Compound	Space group	System	Theory	Remark	Result
CaCuO2	P4/mmm	Pd substituting for Cu, 1 in 8	HSE06	doubtful: it includes the strain energy of another functional's geometry	substitution energy 0.21 eV
BaSr4Ca	P4/mmm	(101) surface, 13.3 Å film	rev-vdW-DF2	doubtful: it includes the strain energy of another functional's geometry	surface energy 0.45 J/m2
Cu₂Al	Cmcm	(001) slab, film 6.4 angstroms in thickness	mBEEF	-	work function 4.76 eV
Hf3Ti2S10	-	Cl substituting for S (site 3 of 5) in a sheet, 1 in 20	HSE06	doubtful: the k-mesh, or the interpolation on it, may be too coarse	calculated widest gap near the Fermi level 0.862 eV
Zr₃InB	Pm-3m	-	BEEF-vdW	-	density of states within about 0.4 eV of the Fermi level 0.590 states/eV per atom
stannite Cu₂HgSnTe₄	-	Sb atom occupying a Cu lattice site (Sb_Cu), sublattice concentration 1/10	r2SCAN	-	lattice constant a 6.334 Å; lattice constant c 12.54 Å; mean distance from the doped site to its 4 nearest neighbours 3.005 Å; change in volume per atom 3.862 %
ordered LuSe₀.₂₅S₀.₇₅	Pm-3m	-	PET-MAD-S 1.6 (machine-learned potential)	-	bulk modulus 103 GPa
Nb₃MnSe₆	P6₃22	-	HSE06	doubtful: the average over energy may be far from the value at the Fermi level itself, and can even change the other way	spin polarisation near the Fermi level 46.47 %